trigonal GeSeTe in P3m1, two-dimensional (2D) nanosheet, 4 layers
functional: rMS-RPBEl
remark: doubtful
WF: 5.04 eV

Ba3Mg2Zn in P4/mmm, neutral Zn interstitial, 24-atom cell, from the pure elements
functional: hybrid DFT (HSE06)
remark: doubtful: it includes the strain energy of another functional's geometry
ΔEf: 0.52 eV

NpCl4 in I41/amd, (110) surface, 17.4 Å film
functional: DFT (PBEsol)
magnetic moment: 0.60 μB/atom

orthorhombic barium palladium selenide (BaPdSe2) in Cmcm
functional: optPBE-vdW
ΔHf: -1.21 eV per atom

tetragonal terbium cobalt boride (TbCo2B2) in I4/mmm
functional: hybrid DFT (HSE06)
remark: not the ground state
average DOS within approximately ±0.2 eV of the Fermi level: 0.225 states/eV per atom
spin polarization P close to the Fermi level: 6.50 %
max. atomic spin moment ms: 6.043 Bohr magnetons

monoclinic ordered CdTe0.375Se0.5S0.125 in Cm
functional: hybrid DFT (HSE06)
ΔHf: -0.67 eV per atom

tetragonal strontium magnesium palladium silicide (SrMgPdSi2) in I-4m2, neutral missing Pd atom, 25-atom cell, from the pure elements
functional: SevenNet-0 (machine-learned potential)
ΔEf: 2.10 eV

Pd2Al in Pnma
functional: r²SCAN+rVV10
average DOS within approximately ±0.4 eV of the Fermi level: 0.352 states/eV per atom